Compound  Space group  System  Theory  Remark  Result
tetragonal SmNi3Ge3  I4/mmm, #139  -  r2SCAN  -  elastic shear modulus 54 GPa; Young's modulus 143 GPa
orthorhombic ordered Mg0.5Zn0.5O  Cmmm, #65  interstitial helium atom  SCAN  in a cell of 16 atoms  binding energy E_b of one inserted He atom -0.89 eV; lattice volume expansion due to a single helium interstitial 2.5 Å3
orthorhombic SrUO4  Cmmm, #65  -  r2SCAN  -  bulk modulus B_0 103 GPa
BiSc2SbO8  Imm2  -  r2SCAN with spin-orbit coupling  -  relative weight of the Rashba component in the r2SCAN conduction-band-edge spin texture 85 %; uniaxial spin fraction at the CB edge (r2SCAN) 86 %; r²SCAN-calculated overall uniaxial share of spin polarisation at the conduction band edge 86 %; valley splitting at the valence band maximum (r2SCAN) 0.000 meV
monoclinic Sr3Ge2Sb4  Cc, #9  -  r2SCANh  -  volume 33.0 Å³ per atom
cubic Rb2HgSe  Fm-3m, #225  neutral selenium vacancy defect  r2SCAN+rVV10  -  vacancy-induced Δμ_tot 0.00 Bohr magnetons
triclinic K2SnMo2O8  P1, #1  -  HSE06  -  volume 17.5 Å³ per atom
Ir7PtB8Br  Pmmn  -  r2SCAN  -  formation energy -0.23 eV/atom
tetragonal Ti10Mo6N15  P4/mmm, #123  -  r2SCAN  -  mass density 6.85 g cm⁻³; cohesive energy E_c 6.27 eV/atom; density of states at the Fermi energy 0.38 per eV per atom
GeAs2Se4  P42/m  -  r2SCAN+rVV10  -  elastic shear modulus 6 GPa; Young's modulus 16 GPa
ZnInGa2As3Te  Cmc21  -  HSE06  -  calculated energy band gap 1.17 eV
TiTa2B6  P6/mmm  -  r2SCAN  -  volume 8.9 Å³ per atom